First-principles data

DFT (r2SCAN) run on LuCo3Cu2 [P6/mmm] (remark: the magnetic order is undecided) finished: magnetic moment per atom = 0.73 μ_B/atom
r²SCAN+rVV10 run on FeTl2Se2 [C2/m] finished: calculated density = 7.75 g/cm3, ΔE vs. competing phases = 29 meV/atom, cohesive energy (E_coh) = 3.40 eV/atom
DFT (r2SCAN) run on MoMnCo21B6 [F-43m] finished: maximum atomic magnetic moment μ_max = 3.51 Bohr magnetons, magnetisation μ0M = 1.25 T, magnitude of the spin polarization at the Fermi level = 56 %, ferromagnetic stabilization energy relative to the lowest competing magnetic order = 23 meV per magnetic atom
r²SCAN+U run on CrInCs2Cl6 [Fm-3m] finished: formation enthalpy = -1.73 eV/atom
DFT (r2SCAN) run on Pd2Co2Re [P63/mmc] finished: magnetic moment per atom = 0.00 μ_B/atom
DFT (r2SCAN) run on V2Be3Si [Cmcm] finished: cell volume per atom = 10.2 Å³ per atom
DFT (r2SCAN) run on CoTe [P63/mmc] finished: calculated density = 8.30 g/cm3, ΔE vs. competing phases = 86 meV/atom, cohesive energy (E_coh) = 3.54 eV/atom, Fermi-level density of states = 0.31 per eV per atom [measured: density = 8.77 g/cm³ (B8)]
r²SCAN+U run on FeMo2O7 [P21/c] finished: magnetic moment per atom = 0.00 μ_B/atom
r²SCAN+U run on La2NiPtO6 [R-3] finished: magnetic moment per atom = 0.00 μ_B/atom
r²SCAN+rVV10 run on Cs4AsI [P4/mmm] finished: magnetic moment per atom = 0.00 μ_B/atom
DFT-PBE run on TaGd2LiO6 [P21/c] finished: calculated density = 7.96 g/cm3, ΔE vs. competing phases = 30 meV/atom, cohesive energy (E_coh) = 6.68 eV/atom
DFT (r2SCAN) run on Z-phase TaCrN finished: formation enthalpy = -0.82 eV/atom